DFT results

At the ωB97M-V//r2SCAN+rVV10 level, the etch step (*Ge)(*GeH)(*Si)SiH + HF(g) → (*Ge)(*Si)SiHF + *GeH2 (HF breaking the Si-Ge dimer bond) on Si0.5Ge0.5(100)-(2×1), with one H on each dimer atom (at a site where one Si atom starts bonded to H at 1.49, Si at 2.36, Ge at 2.40, Ge at 2.45 Å, 1.22 nm² cell) (remark: r2SCAN+rVV10 missed its lab check on barriers; one random arrangement of the alloy) shows an energy barrier from the adsorbed state of 1.62 eV, a transition-state energy vs. reactants at infinite separation of 1.40 eV, an Eb,rev of 2.63 eV and a highest overall barrier between any state and a later state on the energy profile of 1.62 eV.
At the r2SCAN+rVV10 level, the reaction O-MoCl4* + H2O → O-MoCl3(OH)* + HCl (co-reactant's ligand exchange; following O-H* + MoCl5 → O-MoCl4* + HCl; the grafted Mo is bonded to one O of the surface) on hydroxylated α-Al2O3(0001), with 15.3 bridging OH per nm² (1.37 nm² cell) (remark: this method missed its lab check on barriers) shows an energy barrier measured from the adsorbed state of 0.84 eV, a saddle-point energy relative to the separated reactants of 0.08 eV, a reverse activation energy from the adsorbed products of 0.40 eV and an Ea,overall incl. desorption (largest energy increase from any state to a later one) of 1.00 eV.
At the rev-vdW-DF2//r2SCAN+rVV10 level, the reaction Hacac → C5H7O2* + H* (by C-H scission; Hacac = acetylacetone (enol)) on disordered RuO₂ adlayer on Ru(0001) with surface OH coverage of 3.8 per nm² (model of native RuOx on Ru) (1.57 nm² cell) (remark: r2SCAN+rVV10 missed its lab check on barriers; a structure isn't fully relaxed; its electronic state is in doubt; one patch of a glass that a learned potential made; the path was followed in a higher electronic state) shows a reaction barrier from the adsorbed state of 0.90 eV and an ETS − E(separated reactants) of -0.08 eV.
According to rev-vdW-DF2//r2SCAN+rVV10, the reaction Ru(C5H5)(CO)2* + H2 → RuH(CO)2* + CpH on amorphous SiO2 with 4.1 OH per nm², carrying the product of O-H* + RuCpEt(CO)2 → O-Ru(C5H5)(CO)2* + C2H6 (1.45 nm² cell) (remark: not checked against measurements; one patch of a glass that a learned potential made; the precursor's own reaction is doubtful; the slab has a lower form) has a reaction barrier from the adsorbed state of 1.82 eV, an ETS − E(separated reactants) of 1.73 eV and an overall reaction energy, separated reactants to separated products of 1.38 eV.
According to HSE06-D3(BJ)//r2SCAN+rVV10, the reaction SiHCl(g) + H* → SiH2Cl* (insertion in a surface bond) at a surface Si atom on Si(001)-2x1:H (2.36 nm² cell) (remark: not checked against measurements) has an energy barrier measured from the adsorbed state of 0.29 eV, a saddle-point energy relative to the separated reactants of -0.86 eV and an energy barrier of the reverse step of 1.75 eV.
At the RPBE//r2SCAN+rVV10 level, the reaction O-H* + SiH3(NiPr2) → O-SiH3* + HNiPr2 (first ligand exchange) on hydroxylated ZnO (wurtzite) (0001), 5.6 bridging OH/nm^2 (1.08 nm² cell) (remark: r2SCAN+rVV10 missed its lab check on barriers; a barrierless path may exist; other bonds change too; the polar slab has an unscreened field) shows an energy barrier measured from the adsorbed state of 0.48 eV and an Ea,overall incl. desorption (largest energy increase from any state to a later one) of 0.48 eV.
According to rev-vdW-DF2//r2SCAN+rVV10, the ligand transfer F* + AlCl(CH3)2 → Cl* + AlF(CH3)2, which hands Cl to a top Hf atom (originally bonded to 5 F and 3 O) on surface-fluorinated monoclinic HfO₂(1̄11) (F coverage: 18.3 atoms/nm²) (1.31 nm² cell) (remark: r2SCAN+rVV10 missed its lab check on barriers; a lower path may exist; the starting site has a lower form; the surface is metastable, as it has a lower form) has an energy barrier from the adsorbed state of 0.75 eV, a transition-state energy vs. reactants at infinite separation of -0.41 eV and a reverse activation energy from the adsorbed products of 0.32 eV.
At the optB88-vdW//r2SCAN+rVV10 level, the reaction Ru(chd)(CO)3 → Ru(chd)(CO)2* + CO* (Ru(chd)(CO)3 = tricarbonyl(1,3-cyclohexadiene)ruthenium) on pristine (100) surface of TiN (1.16 nm² cell) (remark: r2SCAN+rVV10 missed its lab check on barriers) shows a reaction barrier from the adsorbed state of 0.60 eV and an ETS − E(separated reactants) of -0.74 eV.